Computed values

hydroxylated α-cristobalite SiO$_2$(101) (single silanols, 4.9 OH/nm²), C atom (in C13H17HfO; bonded to H, 2 C and Hf; one of 8 alike) of the adsorbed product of the step O-H* + Hf(MeCp)2Me(OMe) → O-Hf(MeCp)2(OMe)* + CH4, 0.61 nm⁻² coverage by r2SCAN ΔSCF on r2SCAN+rVV10 geometries (remark: its lab check passed, but had no case like this; the product may have lower forms) -> core-level C 1s binding energy (from the vacuum level of the adsorbate-free surface, calibrated to one measured line) 290.11 eV
1st TS for Si-O cleavage with OH⁻(aq) as the etching species and the Si(OSiH$_3$)(OH)$_2$-OSiH$_3$ cluster standing in for SiO$_2$, 3 further explicit waters, etchant at 1 mol/L, associative path; at this point: Si-O forms and H transfer by ωB97M-V/SMD//B3LYP-D4 -> Si-O Wiberg bond order (bond to the leaving group) 0.64, intrinsic atomic orbital charge on the central Si 1.89 e, intrinsic atomic orbital charge on the leaving O -1.03 e, Si-O Wiberg bond order (forming bond) 0.19
gaseous GaMe2(OPh), name: dimethyl(phenoxo)gallium by PBE0-D3(BJ)//ωB97X-D3(BJ) (remark: not checked against measurements) -> vertical ionization energy 7.92 eV, adiabatic ionization energy 7.41 eV, adiabatic electron affinity 0.48 eV, anion vertical detachment energy 1.52 eV
polar Pca2₁ Hf$_{0.5}$Zr$_{0.5}$O$_2$ with cation-site fractions of 6.25% Ca and 12.5% Nb, stress-free cell, one SQS of composition Hf$_{13}$Zr$_{13}$Nb$_4$Ca$_2$O$_{64}$, uniform +P to -P reversal, polar ↔ spacer layers by DFT (LDA) (remark: the same calculation in r2SCAN+rVV10 missed its lab check; real films switch at far lower fields) -> intrinsic coercive field from the path's steepest slope (forward) 10.0 MV/cm, intrinsic coercive field from the path's steepest slope (backward) 11.0 MV/cm
gaseous Sb(CF3)3, name: tris(trifluoromethyl)antimony by ωB97M-V//ωB97X-D3(BJ) -> Sb 5p share of the orbital emptied by vertical ionization 55 %, F 2p share of the orbital emptied by vertical ionization 17 %, Sb 5s share of the orbital emptied by vertical ionization 14 %, C 2p share of the orbital emptied by vertical ionization 8 %, root-mean-square radius of the orbital emptied by vertical ionization 1.9 Å
Al-substituted wurtzite Zn$_{0.67}$Mg$_{0.33}$O (cation-site fraction 12.5%) with compensating cation vacancies (cation-site fraction 6.25%), fully relaxed, single Zn$_{23}$Mg$_{16}$Al$_6$O$_{48}$ SQS by DFT (LDA) (remark: not checked against measurements) -> electromechanical coupling kt² 18.0 %
zero-bias (short-circuit) wurtzite Al$_{0.67}$Sc$_{0.33}$N(0001) capacitor with two SrO-terminated SrNbO$_3$(001) contacts, 8 cation planes thick, ordered alloy with zigzag chains of the rarer cation, cubic perovskite SrNbO3 strained to fit the film, abrupt single-domain model by r2SCAN+rVV10 (remark: not checked against measurements) -> lower principal strain of the electrode to fit the film (positive if tensile) -1.0 %, higher principal strain of the electrode to fit the film (positive if tensile) 3.4 %
amorphous Al$_2$O$_3$ with 7.2 OH per 100 Å² of surface, reaction O-[C3H9Si]* + AlMe2(OiPr) → O-AlMe(OiPr)* + [C3H9Si]Me (AlMe2(OiPr) = isopropoxodimethylaluminium) at a full inhibitor layer of (dimethylamino)trimethylsilane (bound by SiMe3(NMe2) + H* → SiC3H9* + C2H7N; 2.7 per nm²), 1.11 nm² supercell by ωB97M-V//r2SCAN+rVV10 (remark: not checked against measurements; one patch of a glass that a learned potential made; the slab has a lower form) -> transition-state energy (relative to the separated reactants) 0.07 eV, activation barrier (from the adsorbed state) 1.51 eV, reaction energy (from the separated reactants to the adsorbed products) -0.77 eV, reaction energy (from the separated reactants to the separated products) -0.42 eV